Simulation summary

orthorhombic Na$_2$HgSnS$_2$Te$_2$ in Fmm2, +0.5% uniaxial strain along [001] / HSE06 / longest Na bond length in the first coordination shell 2.737 Å
trigonal RbGeBiI$_6$ in P312 / HSE06+BSE / binding energy of the lowest zero-momentum exciton 0.713 eV / excitation energy of the lowest-lying bright excitonic state 2.542 eV
SeO2 in I41/amd / PBEsol+D3(BJ) (remark: doubtful: it includes the strain energy of another functional's geometry) / energy relative to the P1 phase 307.7 meV per atom
tetragonal Na$_2$BaNb$_2$O$_7$ in I4/mmm / TPSS / average electron effective mass 0.41 m_0